Compound, Case, Theory, Remark, Result
"initially bare monoclinic HfO2(-111), then modified (added HCl: 3.1 per nm²)", "recoil ejection of Cl from the surface, kick along the outward normal to the Cl atom, which has 1 Cl-Hf bond to the surface and is outermost, 1.31 nm² cell at 0 K, one trajectory after a recoil of 6.016 eV", r2SCAN molecular dynamics, the fragment may still share charge with the slab where its flight was stopped, restoring force F acting on the recoiling Cl atom at 10.3 fs 1.87 eV/Å; restoring force F acting on the recoiling Cl atom at 19.3 fs 1.68 eV/Å; restoring force F acting on the recoiling Cl atom at 29.8 fs 1.29 eV/Å; restoring force F acting on the recoiling Cl atom at 41.8 fs 0.95 eV/Å; restoring force F acting on the recoiling Cl atom at 53.8 fs 0.72 eV/Å
Cl-terminated Si(100)-(2×1) (one Cl per dimer atom), "recoil ejection of Cl from the surface, kick 25° from the outward normal at a random open azimuth to the Cl atom, which has 1 Cl-Si bond to the surface and is outermost, 1.18 nm² cell at 0 K, one trajectory after a recoil of 5.119 eV", r2SCAN molecular dynamics, -, restoring force F acting on the recoiling Cl atom at 12.07 fs 2.61 eV/Å; restoring force F acting on the recoiling Cl atom at 25.04 fs 2.08 eV/Å; restoring force F acting on the recoiling Cl atom at 44.82 fs 1.42 eV/Å; restoring force F acting on the recoiling Cl atom at 67.36 fs 0.48 eV/Å; restoring force F acting on the recoiling Cl atom at 95.19 fs 0.16 eV/Å